Computed values

compound & symmetry & method & cohesive energy by the RPA [eV per atom] & expt. \\
\hline
Ti3ZnN & Cmcm, orthorhombic & the RPA on formation and cohesion (on r2SCAN's orbitals) & 4.83 & - \\
TiNiSb & F-43m, cubic & the RPA on formation and cohesion (on r2SCAN's orbitals) & 4.39 & - \\
rock-salt ZrN & Fm-3m & the RPA on formation and cohesion (on r2SCAN's orbitals) & 7.20 & cohesive energy 7.52 eV per atom (NaCl type) \\
CaTi2N3 & Immm, orthorhombic & the RPA on formation and cohesion (on r2SCAN's orbitals) & 5.68 & - \\
Ga2SnBr6 & R3, rhombohedral & the RPA on formation and cohesion (on r2SCAN's orbitals) & 2.60 & - \\
MnFe2Co3 & P4/mmm, tetragonal & the RPA on formation and cohesion (on r2SCAN's orbitals) & 4.02 & - \\
Zr3SnO8 & P1, triclinic & the RPA on formation and cohesion (on r2SCAN's orbitals) & 6.62 & - \\
rock-salt InAs & Fm-3m & the RPA on formation and cohesion (on r2SCAN's orbitals) & 2.74 & InAs (F-43m): cohesive energy 3.1 eV per atom (298 K) \\
YZnSn2 & P4/nmm, tetragonal & the RPA on formation and cohesion (on r2SCAN's orbitals) & 3.54 & - \\
Sc3InN2 & P63/mmc & the RPA on formation and cohesion (on r2SCAN's orbitals) & 5.51 & - \\
Hf3Zr2N4 & C2/m, monoclinic & the RPA on formation and cohesion (on r2SCAN's orbitals) & 7.18 & - \\
Sc3TiN4 & Cmmm, orthorhombic & the RPA on formation and cohesion (on r2SCAN's orbitals) & 6.43 & - \\
Zr8C3N2 & C2/m, monoclinic & the RPA on formation and cohesion (on r2SCAN's orbitals) & 7.14 & - \\
Co2Ga2Ge & P-3m1, trigonal & the RPA on formation and cohesion (on r2SCAN's orbitals) & 3.78 & - \\
Zr2Si & I4/mcm & the RPA on formation and cohesion (on r2SCAN's orbitals) & 6.25 & - \\
HfZr2N & Cmc2_1, orthorhombic & the RPA on formation and cohesion (on r2SCAN's orbitals) & 6.72 & - \\
CdSn2As2 & R-3m, rhombohedral & the RPA on formation and cohesion (on r2SCAN's orbitals) & 2.73 & - \\
ordered Hf0.25Ti0.75N & Cmmm, orthorhombic & the RPA on formation and cohesion (on r2SCAN's orbitals) & 6.66 & - \\
SnAsTe3 & R3m, rhombohedral & the RPA on formation and cohesion (on r2SCAN's orbitals) & 2.63 & - \\
ScZr2Ni & Cmcm, orthorhombic & the RPA on formation and cohesion (on r2SCAN's orbitals) & 5.23 & - \\